Task: estimate the HSE06 result for hexagonal Sc2AsS in P63/mmc (remark: doubtful: it includes the strain energy of another functional's geometry).
Answer: enthalpy of formation -1.81 eV/atom

Q: What does PET-OMat-S (machine-learned potential) give for Au2InAlS2Se2 in C2?
A: The enthalpy of formation is -0.45 eV/atom.

Q: What does MS1 give for PdPtGe in F-43m?
A: The enthalpy of formation is -0.51 eV/atom.

Task: estimate the HSE06 result for cubic Ca3Ag in Pm-3m (remark: doubtful: it includes the strain energy of another functional's geometry).
Answer: enthalpy of formation 0.02 eV/atom

Task: estimate the LDA result for monoclinic NaC2O2 in C2/m (remark: doubtful: it includes the strain energy of another functional's geometry).
Answer: enthalpy of formation -1.12 eV/atom

Task: estimate the r2SCAN+D3(BJ) result for monoclinic ordered Ga2Te2.5Se0.5 in Cm.
Answer: enthalpy of formation -0.32 eV/atom

Q: What does LDA give for trigonal BaMgPd2Al2 in P-3m1?
A: The enthalpy of formation is -0.65 eV/atom.

Task: estimate the r²SCAN result for cubic LiVOsSn in F-43m.
Answer: enthalpy of formation -0.25 eV/atom

Q: What does r²SCAN give for tetragonal ZrMnPt in P4/nmm (remark: not the ground state)?
A: The enthalpy of formation is -0.60 eV/atom.

Q: What does SCAN+rVV10 give for hexagonal NbNi6Al in P-6m2 (remark: doubtful: it includes the strain energy of another functional's geometry)?
A: The enthalpy of formation is -0.35 eV/atom.

Task: estimate the PBEsol result for Sn3ZnO4 in Pm.
Answer: enthalpy of formation -1.22 eV/atom

Q: What does r²SCAN give for triclinic Mg2SnGeAs3P in P1?
A: The enthalpy of formation is -0.39 eV/atom.

Q: What does HSE06 give for tetragonal LaLu2Cu in P4mm?
A: The enthalpy of formation is -0.06 eV/atom.

Task: estimate the PET-MAD-S 1.6 (machine-learned potential) result for GaB3Sb3As in Pmm2.
Answer: enthalpy of formation 0.17 eV/atom

Task: estimate the BEEF-vdW result for rhombohedral CdSnTe2 in R-3m.
Answer: enthalpy of formation -0.30 eV/atom

Q: What does PBEsol give for InGaAlP3 in Cm?
A: The enthalpy of formation is -0.39 eV/atom.